First-principles data

rhombohedral Ni$_{3}$Sc$_{7}$P$_{3}$S$_{5}$ (R3m) by r²SCAN => net magnetization 0.00 μB per atom
tetragonal Ti$_{2}$CrO$_{6}$ (I4$_{1}$md) by r²SCAN+U => density 4.42 g/cc, E$_{compound}$ − E$_{competing}$ phases 46 meV/atom, DOS(E$_{F}$) 0.17 per eV per atom
monoclinic Mo$_{3}$Ni$_{2}$Li$_{2}$O$_{12}$ (C2/c) by r²SCAN+U (remark: not an altermagnet) => maximum spin polarization of the current over all directions 0.00 %, largest altermagnetic splitting between spin-up and spin-down bands 0.00 eV, mean altermagnetic band splitting 0.000 eV
tetragonal AuPdZrYBa (P4/nmm) by r²SCAN => density 7.97 g/cc, E$_{compound}$ − E$_{competing}$ phases 95 meV/atom, atomisation energy per atom 4.47 eV/atom, DOS(E$_{F}$) 0.58 per eV per atom
monoclinic RuMg (C2) by r²SCAN => density 6.56 g/cc, E$_{compound}$ − E$_{competing}$ phases 55 meV/atom, atomisation energy per atom 4.06 eV/atom, DOS(E$_{F}$) 0.55 per eV per atom
orthorhombic PtZn$_{3}$O$_{5}$ (Pmn2$_{1}$) by r²SCAN => computed smallest valence-to-conduction band separation at the same k-point 1.78 eV
Al2HfN3 (R-3m) by r²SCAN => formation energy from the elements -1.11 eV/atom
triclinic NbLi$_{4}$O$_{5}$ (P-1), start: HSE06 by G₀W₀@HSE06 => HSE06+G0W0 band gap 3.24 eV, G0W0/HSE06 lowest spin-allowed direct bandgap 3.29 eV, splitting between majority- and minority-spin conduction band edges in HSE06-based G0W0 3.80 eV, VBM spin splitting (G0W0, HSE06 starting point) 0.22 eV
orthorhombic Ti$_{3}$ScN$_{5}$ (Cmcm) by r²SCAN => formation energy from the elements -1.67 eV/atom
Fe6Al9Ge (P4/nmm) by r²SCAN => density 5.42 g/cc, E$_{compound}$ − E$_{competing}$ phases 45 meV/atom, atomisation energy per atom 4.20 eV/atom, DOS(E$_{F}$) 0.25 per eV per atom
TlFeO(CO3) (P63/m) by r²SCAN+U => mean atomic volume 14.7 Å³/atom
tetragonal Sr$_{2}$Ge$_{3}$ (P4$_{1}$2$_{1}$2) by r²SCAN => formation energy from the elements -0.64 eV/atom
orthorhombic ZrCuYS$_{4}$ (Imma) by r²SCAN => bulk modulus K 75 GPa
Sr2LaTaO6 (P21/c) by r²SCAN => net magnetization 0.00 μB per atom
monoclinic MgCa$_{2}$S$_{3}$ (C2/m), (131) surface plane by r²SCAN => surface formation energy 0.48 J m⁻²
Bi4IrO9 (R3, No. 146) by r²SCAN => density 9.91 g/cc, atomisation energy per atom 3.98 eV/atom
rhombohedral AlInMnCrTi$_{4}$ (R3m) by r²SCAN => bulk modulus K 102 GPa
Zr2Nb3Fe7 (P-3m1) by r²SCAN (remark: the magnetic order is undecided) => net magnetization 0.23 μB per atom
trigonal VMg$_{5}$O$_{6}$ (P-3m1) by r²SCAN+U => computed smallest valence-to-conduction band separation at the same k-point 2.69 eV
monoclinic Pd$_{3}$NiAgSe$_{4}$ (P2$_{1}$), (101) surface plane, no spin by r²SCAN => workfunction 5.23 eV
rhombohedral Fe$_{2}$MgLi$_{2}$O$_{5}$ (R-3m) by r²SCAN+U => mean atomic volume 9.9 Å³/atom
rhombohedral Mo$_{2}$Ta$_{4}$C$_{5}$ (R-3m) by r²SCAN => formation energy from the elements -0.52 eV/atom
rhombohedral Ni$_{2}$Cu$_{3}$K$_{2}$F$_{15}$ (R-3m) by r²SCAN+U => bulk modulus K 96 GPa
Al3OF7 (Pmn21) by r²SCAN => density 3.66 g/cc, E$_{compound}$ − E$_{competing}$ phases 76 meV/atom, atomisation energy per atom 5.51 eV/atom
Fe3Pd2Pt (Cmmm) by r²SCAN => formation energy from the elements -0.20 eV/atom
monoclinic WB$_{6}$ (C2/m) by r²SCAN => formation energy from the elements -0.07 eV/atom
tetragonal pentaniobium trisilicide (I4/mcm), compare: mixture by RPBE against the same mixture relaxed again => ΔE$_{RPBE}$ vs. competing-phase mixture -57 meV/atom
monoclinic OsRhPb$_{2}$O$_{6}$ (C2/m) by r²SCAN => net magnetization 0.00 μB per atom
SrCaFeNbO6 (20-1) surface (C2/c, #15) by r²SCAN => surface formation energy 1.30 J m⁻²
orthorhombic RhCoAs (Pnma) by r²SCAN => bulk modulus K 143 GPa
monoclinic RuTi$_{2}$O$_{6}$ (P2$_{1}$/c), transition: Néel by r²SCAN+U fit to orders => T_N^MF (total-energy mapping) 615 K, θ$_{CW}$ (fit to energies of magnetic configurations) -761 K, magnon band width W$_{mag}$ (fit to spin configurations) 174 meV, spin-wave speed c from a spin model fitted to the energies of magnetic orderings 58.4 km s⁻¹
tetragonal Pt$_{4}$CoFeMo$_{2}$ (P4/mmm) by r²SCAN (remark: the magnetic order is undecided) => net magnetization 0.00 μB per atom